Simulation summary

We ran ωB97M-V/SMD//B3LYP-D4 with no outer waters and a literature proton hydration energy on the reaction [CuF2(H2O)4] ⇌ [CuF2(OH)(H2O)]⁻ + 2 H2O + H⁺ in aqueous solution (remark: this method missed its lab check; the method's mean absolute error on like measurements is 4.1 log units) and found that its pKa value at 25 °C is 8.4 and its standard reaction free energy ΔG° at 25 °C is 47.8 kJ mol⁻¹.

When the aqueous equilibrium [Cr(HO2)(H2O)5]²⁺ ⇌ [Cr(HO2)(OH)(H2O)4]⁺ + H⁺ (ligand, in any protonation state: peroxide) is calculated with r2SCAN-D4/SMD//B3LYP-D4 with 12 explicit outer waters (remark: the same calculation in ωB97M-V/SMD missed its lab check; the method's mean absolute error on like measurements is 2.6 log units), the pKa value at 25 °C is -0.1.

We ran r2SCAN-D4/SMD//B3LYP-D4 with no outer waters and a literature proton hydration energy on the aqueous acid–base equilibrium [CoCl3(H2O)3] ⇌ H⁺ + [CoCl3(OH)(H2O)2]⁻ (remark: the same calculation in ωB97M-V/SMD missed its lab check; the method's mean absolute error on like measurements is 4.0 log units; a closed shell was kept, though an open one is lower) and found that its pKa value at 25 °C is 6.7.

When the acid dissociation [Pd(OH)(H2O)3]⁺ ⇌ [Pd(OH)2(H2O)2] + H⁺ in water is calculated with DLPNO-CCSD(T)/CBS//B3LYP-D4 plus ωB97M-V/SMD solvation with no outer waters and a literature proton hydration energy (remark: the same calculation in ωB97M-V/SMD missed its lab check; the method's mean absolute error on like measurements is 4.4 log units), the pKa value at 25 °C is 4.4.

When the aqueous acid–base equilibrium [NbO(C6H5O2)(OH)2(H2O)] ⇌ H⁺ + [NbO(C6H4O2)(OH)2(H2O)]⁻ (ligand, in any protonation state: catecholate) is calculated with ωB97M-V/SMD//B3LYP-D4 with no outer waters and a literature proton hydration energy (remark: this method missed its lab check; the method's mean absolute error on like measurements is 4.1 log units), the pKa value at 25 °C is -0.9 and the standard reaction free energy ΔG° at 25 °C is -4.9 kJ mol⁻¹.

We ran ωB97M-V/SMD//B3LYP-D4 with 12 explicit outer waters plus a DLPNO-CCSD(T) correction found without them on the solution-phase equilibrium [PtCl3(H2O)]⁻ ⇄ [PtCl3(OH)]²⁻ + H⁺ (solvent: water) (remark: the same calculation in ωB97M-V/SMD missed its lab check; the method's mean absolute error on like measurements is 1.9 log units) and found that its pKa value at 25 °C is 10.4.

When the dissociation of aqueous [MoO(O2)2(H2O)2] into [MoO(O2)2(OH)]⁻, H⁺ and H2O (ligand, in any protonation state: peroxide) is calculated with ωB97M-V/C-PCM//B3LYP-D4 with no outer waters and a literature proton hydration energy (remark: the same calculation in ωB97M-V/SMD missed its lab check), the pKa value at 25 °C is -4.7.

When the aqueous acid–base equilibrium [Cu(C5H7O2)(H2O)] ⇌ H⁺ + [Cu(C5H7O2)(OH)]⁻ (ligand, in any protonation state: acetylacetonate) is calculated with PBE0-D3(BJ)/SMD//B3LYP-D4 with 12 explicit outer waters (remark: the same calculation in ωB97M-V/SMD missed its lab check; the method's mean absolute error on like measurements is 2.2 log units), the pKa value at 25 °C is 9.8.

When the aqueous acid–base equilibrium [MoOF4(H2O)] ⇌ H⁺ + [MoOF4(OH)]⁻ is calculated with ωB97M-V/SMD//B3LYP-D4 with no outer waters and a literature proton hydration energy (remark: this method missed its lab check; the method's mean absolute error on like measurements is 4.1 log units), the pKa value at 25 °C is -4.1 and the standard reaction free energy ΔG° at 25 °C is -23.2 kJ mol⁻¹.

When the aqueous equilibrium [Pb(NH3)2(H2O)2]²⁺ + H2O ⇌ [Pb(NH3)2(OH)(H2O)2]⁺ + H⁺ is calculated with PBE0-D3(BJ)/SMD//B3LYP-D4 with 12 explicit outer waters (remark: the same calculation in ωB97M-V/SMD missed its lab check; the method's mean absolute error on like measurements is 2.2 log units), the pKa value at 25 °C is 4.7.

We ran LC-ωPBE-D3(BJ)/SMD//B3LYP-D4 with no outer waters and a literature proton hydration energy on the equilibrium HCO3⁻(aq) ⇌ CO3²⁻(aq) + H⁺(aq) (ligand, in any protonation state: carbonate) (remark: the same calculation in ωB97M-V/SMD missed its lab check; the method's mean absolute error on like measurements is 3.8 log units) and found that its pKa value at 25 °C is 20.0.

We ran PBE0-D3(BJ)/SMD//B3LYP-D4 with no outer waters and a literature proton hydration energy on the solution-phase equilibrium [Si(C6H4O2)(OH)3]⁻ ⇄ [SiO(C6H4O2)(OH)2]²⁻ + H⁺ (solvent: water) (ligand, in any protonation state: catecholate) (remark: the same calculation in ωB97M-V/SMD missed its lab check; the method's mean absolute error on like measurements is 4.1 log units) and found that its pKa value at 25 °C is 22.2.

We ran ωB97M-V/SMD//B3LYP-D4 with no outer waters and a literature proton hydration energy on the reaction [Ti(H3SiO4)(OH)3(H2O)2] ⇌ [TiO(H3SiO4)(OH)2]⁻ + 2 H2O + H⁺ in aqueous solution (ligand, in any protonation state: silicate) (remark: this method missed its lab check; the method's mean absolute error on like measurements is 4.1 log units) and found that its pKa value at 25 °C is 2.4 and its standard reaction free energy ΔG° at 25 °C is 13.9 kJ mol⁻¹.

When the aqueous acid–base equilibrium [MoO(OH)3(H2O)] ⇌ H⁺ + [MoO(OH)4]⁻ is calculated with ωB97M-V/C-PCM//B3LYP-D4 with no outer waters and a literature proton hydration energy (remark: the same calculation in ωB97M-V/SMD missed its lab check), the pKa value at 25 °C is 0.9.

We ran r2SCAN-D4/SMD//B3LYP-D4 with 12 explicit outer waters on the aqueous equilibrium [Ge(OH)4] + H2O ⇌ [Ge(OH)5]⁻ + H⁺ (remark: the same calculation in ωB97M-V/SMD missed its lab check; the method's mean absolute error on like measurements is 2.6 log units) and found that its pKa value at 25 °C is 6.7.

We ran PBE0-D3(BJ)/SMD//B3LYP-D4 with 12 explicit outer waters on the solution equilibrium C2H5NO2 ⇄ C2H4NO2⁻ + H⁺ (solvent: water) (ligand, in any protonation state: glycinate) (remark: the method's mean absolute error on like measurements is 1.6 log units) and found that its pKa value at 25 °C is 8.1.

When the aqueous acid–base equilibrium [RuF(OH)3(H2O)2] ⇌ H⁺ + [RuF(OH)4(H2O)]⁻ is calculated with PBE0-D3(BJ)/SMD//B3LYP-D4 with no outer waters and a literature proton hydration energy (remark: the same calculation in ωB97M-V/SMD missed its lab check; the method's mean absolute error on like measurements is 4.1 log units), the pKa value at 25 °C is 8.1.

We ran ωB97M-V/SMD//B3LYP-D4 with 12 explicit outer waters on the dissociation of aqueous [MnCl2(H2O)4] into [MnCl2(OH)(H2O)2]⁻, H⁺ and H2O (remark: this method missed its lab check; the method's mean absolute error on like measurements is 1.6 log units) and found that its pKa value at 25 °C is 13.4 and its standard reaction free energy ΔG° at 25 °C is 76.6 kJ mol⁻¹.

When the equilibrium C4H6NO4⁻(aq) ⇌ C4H5NO4²⁻(aq) + H⁺(aq) (ligand, in any protonation state: iminodiacetate) is calculated with ωB97M-V/SMD//B3LYP-D4 with 12 explicit outer waters (remark: the method's mean absolute error on like measurements is 1.1 log units; a structure keeps a stray imaginary mode), the pKa value at 25 °C is 8.2 and the standard reaction free energy ΔG° at 25 °C is 46.6 kJ mol⁻¹.

When the solution-phase equilibrium [MoOF4(OH)]⁻ ⇄ [MoO2F4]²⁻ + H⁺ (solvent: water) is calculated with ωB97M-V/SMD//B3LYP-D4 with no outer waters and a literature proton hydration energy (remark: this method missed its lab check; the method's mean absolute error on like measurements is 4.1 log units), the pKa value at 25 °C is -2.7 and the standard reaction free energy ΔG° at 25 °C is -15.5 kJ mol⁻¹.

When the reaction of [B(OH)3] with H2O in water to give [B(OH)4]⁻ and H⁺ is calculated with r2SCAN-D4/SMD//B3LYP-D4 with 12 explicit outer waters (remark: the same calculation in ωB97M-V/SMD missed its lab check; the method's mean absolute error on like measurements is 2.6 log units), the pKa value at 25 °C is 6.3.

We ran r2SCAN-D4/SMD//B3LYP-D4 with 12 explicit outer waters on the reaction [CeF(H2O)7]³⁺ ⇌ [CeF(OH)(H2O)6]²⁺ + H⁺ in aqueous solution (remark: the same calculation in ωB97M-V/SMD missed its lab check; the method's mean absolute error on like measurements is 2.6 log units) and found that its pKa value at 25 °C is 0.1.

When the aqueous equilibrium [TaOF3(OH)(H2O)]⁻ ⇌ [TaOF3(OH)2]²⁻ + H⁺ is calculated with r2SCAN-D4/SMD//B3LYP-D4 with 12 explicit outer waters (remark: the same calculation in ωB97M-V/SMD missed its lab check; the method's mean absolute error on like measurements is 2.6 log units), the pKa value at 25 °C is 7.3.

We ran r2SCAN-D4/SMD//B3LYP-D4 with 12 explicit outer waters on the aqueous equilibrium [Cu(C3H4N2)(H2O)4]²⁺ ⇌ [Cu(C3H4N2)(OH)(H2O)3]⁺ + H⁺ (ligand, in any protonation state: imidazole) (remark: the same calculation in ωB97M-V/SMD missed its lab check; the method's mean absolute error on like measurements is 2.6 log units) and found that its pKa value at 25 °C is 3.5.

When the aqueous acid–base equilibrium [Si(H3SiO4)(OH)3] ⇌ H⁺ + [Si(H2SiO4)(OH)3]⁻ (ligand, in any protonation state: silicate) is calculated with ωB97M-V/SMD//B3LYP-D4 with 12 explicit outer waters (remark: this method missed its lab check; the method's mean absolute error on like measurements is 1.6 log units; a structure keeps a stray imaginary mode), the pKa value at 25 °C is 7.5 and the standard reaction free energy ΔG° at 25 °C is 43.0 kJ mol⁻¹.

We ran ωB97M-V/SMD//B3LYP-D4 with 12 explicit outer waters plus a DLPNO-CCSD(T) correction found without them on the aqueous acid–base equilibrium [NbF4(OH)(H2O)] ⇌ H⁺ + [NbOF4(H2O)]⁻ (remark: the same calculation in ωB97M-V/SMD missed its lab check; the method's mean absolute error on like measurements is 1.9 log units; a species often fell apart among outer waters) and found that its pKa value at 25 °C is -8.2.

When the aqueous equilibrium [Al(C2H7O7P2)(H2O)4]²⁺ + H2O ⇌ [Al(C2H6O7P2)(H2O)5]⁺ + H⁺ (ligand, in any protonation state: 1-hydroxyethane-1,1-diphosphonate) is calculated with PBE0-D3(BJ)/SMD//B3LYP-D4 with 12 explicit outer waters (remark: the same calculation in ωB97M-V/SMD missed its lab check; the method's mean absolute error on like measurements is 2.2 log units), the pKa value at 25 °C is 0.4.

When the aqueous equilibrium [Ce(C2O4)(H2O)6]⁺ ⇌ [Ce(C2O4)(OH)(H2O)4] + H2O + H⁺ (ligand, in any protonation state: oxalate) is calculated with ωB97M-V/C-PCM//B3LYP-D4 with no outer waters and a literature proton hydration energy (remark: the same calculation in ωB97M-V/SMD missed its lab check; a structure keeps a stray imaginary mode), the pKa value at 25 °C is 5.9.

When the loss of H⁺ and H2O from [SrCl(H2O)7]⁺ to give [SrCl(OH)(H2O)5] in water is calculated with ωB97M-V/C-PCM//B3LYP-D4 with no outer waters and a literature proton hydration energy (remark: the same calculation in ωB97M-V/SMD missed its lab check), the pKa value at 25 °C is 14.8.

When the acid dissociation [Cu(C2H3N3)(H2O)5]²⁺ ⇌ [Cu(C2H2N3)(H2O)5]⁺ + H⁺ in water (ligand, in any protonation state: 1,2,4-triazole) is calculated with r2SCAN-D4/SMD//B3LYP-D4 with 12 explicit outer waters (remark: the same calculation in ωB97M-V/SMD missed its lab check; the method's mean absolute error on like measurements is 2.6 log units), the pKa value at 25 °C is 2.7.

When the solution-phase equilibrium [WO2(C2H4NO2)(OH)2]⁻ ⇄ [WO3(C2H4NO2)(OH)]²⁻ + H⁺ (solvent: water) (ligand, in any protonation state: glycinate) is calculated with ωB97M-V/SMD//B3LYP-D4 with 12 explicit outer waters (remark: this method missed its lab check; the method's mean absolute error on like measurements is 1.6 log units), the pKa value at 25 °C is 8.7 and the standard reaction free energy ΔG° at 25 °C is 49.7 kJ mol⁻¹.

We ran r2SCAN-D4/SMD//B3LYP-D4 with 12 explicit outer waters on the aqueous acid–base equilibrium [Ge(HO2)(OH)3(H2O)] ⇌ H⁺ + [Ge(HO2)(OH)4]⁻ (ligand, in any protonation state: peroxide) (remark: the same calculation in ωB97M-V/SMD missed its lab check; the method's mean absolute error on like measurements is 2.6 log units) and found that its pKa value at 25 °C is 3.0.